DFT results

Q: What does PET-MAD-S 1.6 (machine-learned potential) give for BeCd3Te4 [P-43m, No. 215]?
A: The incompressibility is 42 GPa.